BaMg2Ge (space group P4/nmm) by DFT (r2SCAN) => Ge quadrupolar coupling constant CQ (absolute value) 34.5 MHz, highest Ge NQR frequency 5.75 MHz
monoclinic lanthanum cobalt nitride (LaCoN3) (space group C2/m) by DFT (r2SCAN) => effective mass of electrons 1.90 m_0
monoclinic scandium hafnium nitride (ScHf5N4) (space group C2/m) by DFT (r2SCAN) => G 119 GPa, Young's modulus (Y) 298 GPa, Poisson's ratio ν 0.25, calculated density 11.9 g/cm³, bulk modulus 201 GPa, elastic anisotropy index Aᵁ 0.24
C21H15NO3 (space group P-1) by r2SCAN+rVV10 shifted to the HSE06 gap => n(589 nm) at 34° from c 1.67, principal refractive index at 589 nm (36° from b) 2.02, index of refraction at 36° to the a-axis for a wavelength of 589 nm 2.46
hexagonal lithium nitride (space group P6/mmm) by hybrid DFT (HSE06) => theoretical Eg^dir 2.22 eV, bandgap calculated with spin–orbit coupling (SOC) 2.00 eV; vs lab value: band gap 2.2 eV (300 K)
monoclinic TiGe2O6 (space group C2/c) by DFT (r2SCAN) => bulk modulus B 95 GPa
orthorhombic Sc-Ti compound ScTi2 (space group Pmmn) by DFT (r2SCAN) => ρλ product along the least favorable axis 32.8 ×10⁻¹⁶ Ω m², degree of spin polarization of the current -3 %
orthorhombic nickel palladium telluride (NiPdTe) (space group Pnma) by DFT (r2SCAN) => Fermi-level DOS projected onto Ni 3d orbitals (per eV per Ni atom) 0.60, Fermi-level DOS projected onto Pd 4d orbitals (per eV per Pd atom) 0.31, Fermi-level DOS projected onto Te 5s orbitals (per eV per Te atom) 0.064, Fermi-level DOS projected onto Te 5p orbitals (per eV per Te atom) 0.38
monoclinic thallium cerium dysprosium sulfide (Tl3CeDy2S6) (space group C2/m) by r2SCAN+rVV10 => effective mass of electrons 4.10 m_0
orthorhombic Sc-Ir-Ag compound Sc3IrAg2 (space group Cmmm) by DFT (r2SCAN) => bulk modulus B 108 GPa
tetragonal Zr-Ta-Mn compound Zr2TaMn (space group P4mm) by DFT (r2SCAN) => Fermi-level DOS projected onto Zr 4d orbitals (per eV per Zr atom) 1.08, Fermi-level DOS projected onto Ta 5d orbitals (per eV per Ta atom) 0.59, Fermi-level DOS projected onto Mn 3d orbitals (per eV per Mn atom) 0.75
CoPaO4 (space group P4/nbm) by r2SCAN+U => mh* (ab plane) 3.2 m_0, hole effective mass along the c axis 3.4 m_0
hexagonal boron nitride (space group P-6m2) by r2SCAN+rVV10 shifted to the HSE06 gap => optical absorption edge at 1 μm⁻¹ (direct transitions only) 5.86 eV, theoretical E_onset − Eg 0.20 eV, optical absorption edge at 10 μm⁻¹ (direct transitions only) 6.05 eV, direct contribution to the absorption coefficient at 589 nm 0.00 per μm, ideal solar cell efficiency η (thickness L = 0.5 μm, direct absorption) 0.0 %
CaRuSb (space group P4/nmm) by DFT (r2SCAN) => Ru quadrupolar coupling constant CQ (absolute value) 8.35 MHz, highest Ru NQR frequency 2.51 MHz, principal component of the electric field gradient at the antimony site -4.66 ×10²¹ V/m², Sb-site field-gradient asymmetry parameter 0.00, Sb quadrupolar coupling constant CQ (absolute value) 61.2 MHz, highest Sb NQR frequency 18.4 MHz
hexagonal La-Mg compound LaMg2 (space group P63/mmc) by DFT (r2SCAN) => average Bader volume of La 32.0 Å3, average Bader volume of Mg 26.5 Å3
tetragonal BaCuSeF (space group P4/nmm) by r2SCAN shifted to the HSE06 gap => RI (long-wavelength limit) 2.30, electronic contribution to the dielectric constant 5.30, refractive index at 589 nm 2.45, Δn(λ → ∞) 0.147, double refraction for 589 nm light 0.214, optical absorption edge at 1 μm⁻¹ (direct transitions only) 2.82 eV